Computed values

Task: estimate the DFT-r2SCAN result for TiNb(PO4)3 in No. 161.
Answer: Frohlich coupling strength for holes 6.16

Q: What does DFT-r2SCAN give for NaSi2O4(OH)·H2O in Fdd2?
A: The Frohlich coupling strength for holes is 14.0.

Q: What does DFT-r2SCAN give for SiO2 in No. 21?
A: The Frohlich coupling strength for holes is 10.7.

Task: estimate the DFT-r2SCAN result for NdSbO4 in No. 14.
Answer: Frohlich coupling strength for holes 6.41

Task: estimate the DFT-r2SCAN result for Ca2LaSbO6 in Pc.
Answer: Frohlich coupling strength for holes 6.59

Q: What does DFT-r2SCAN give for BaY2O4 in No. 62?
A: The Frohlich coupling strength for holes is 4.90 and the E_b (hole polaron) is 339 meV.

Q: What does DFT-r2SCAN give for Y4O(NO3)(OH)9 in P21?
A: The Frohlich coupling strength for holes is 9.98.

Q: What does DFT-r2SCAN give for GaP3O9 in No. 14?
A: The Frohlich coupling strength for holes is 8.26.

Q: What does DFT-r2SCAN give for Ba3Sn2 in No. 96?
A: The Frohlich coupling strength for holes is 0.629, the E_b (hole polaron) is 7.3 meV and the polaron effective mass m_p* (holes) is 1.0 m0.

Q: What does DFT-r2SCAN give for Y3CuO6 in P-1?
A: The Frohlich coupling strength for holes is 4.40 and the E_b (hole polaron) is 268 meV.

Task: estimate the DFT-r2SCAN result for ZnS in P3m1.
Answer: Frohlich coupling strength for holes 1.11, E_b (hole polaron) 48 meV and polaron effective mass m_p* (holes) 1.5 m0